Calculated properties

According to HSE06 ΔSCF, a Si atom (bonded to 1 O at 1.61 Å, 2 N at 1.72 to 1.87 Å and 1 C at 1.86 Å; 2.0 Å from the defect's centre; 0.7 Å into the 4H-SiC from the interface) at interstitial H (charge +1; 1.9 Å into the 4H-SiC from the interface) in a stack of nitrided 4H-SiC(11-20)/SiO2 stack (remark: atoms' shifts narrowly missed their lab check; one small model of the interface; the frozen core made Si's shifts 12% too large in test molecules) has a Si 2p XPS chemical shift from the mean binding energy in the defect-free 4H-SiC interior of 2.38 eV. At the PBEsol ΔSCF on r²SCAN geometries level, Be on Si's site next to N on C's site in 4H-SiC in P63mc (4H polytype, charge -1, on the Si site with 4 C at 1.89 to 1.90 Å and the C site with 4 Si at 1.88 to 1.90 Å, atom: Si with 1 N at 1.82 Å and 3 C at 1.88 to 1.89 Å, 1.8 Å from the defect) (remark: such values missed their lab check; the frozen core may make Si's shifts 10 to 20% too large) shows a Si 2p binding energy shift with respect to the corresponding site in the pristine bulk of 0.17 eV and a Si 2p XPS chemical shift vs. the mean of all silicon sites in the defect-free crystal of 0.15 eV. At the HSE06 ΔSCF level, a Si atom (bonded to 1 O at 1.60 Å, 1 N at 1.78 Å and 2 Si at 2.32 to 2.41 Å; 1.8 Å from the defect's centre; 0.7 Å into the Si0.75Ge0.25 from the interface) at an N dangling bond (backed by two Si) (charge +1; 0.2 Å into the Si0.75Ge0.25 from the interface) in a stack of nitrided SiO2 on Si0.75Ge0.25(110) pseudomorphically strained to Si (remark: atoms' shifts narrowly missed their lab check; one small model of the interface; the defect has rebonded away from its first site; the frozen core made Si's shifts 12% too large in test molecules) shows a Si 2p CLS vs. the same atom with the defect absent of 1.36 eV. According to PBEsol ΔSCF on HSE06 geometries, a Si atom (bonded to 3 O at 1.66 to 1.67 Å and 1 Hf at 3.08 Å; 1.4 Å from the defect's centre; 2.6 Å into the amorphous SiO2 from the Si/SiO2 interface at the channel's lower face) at an O vacancy (charge 0; 2.6 Å into the amorphous SiO2 from the SiO2/HfO2 interface nearest the channel's lower face) in a stack of HfO2/SiO2 on a (001)-oriented silicon substrate (remark: atoms' shifts narrowly missed their lab check; one small model of the interface; the frozen core made Si's shifts 12% too large in test molecules) has a Si 2p CLS vs. the same atom with the defect absent of -1.27 eV, a Si 2p binding-energy shift excluding final-state screening, vs. the same atom with no defect of -0.65 eV and a final-state component of the Si 2p CLS vs. the same atom in the defect-free cell of -0.62 eV.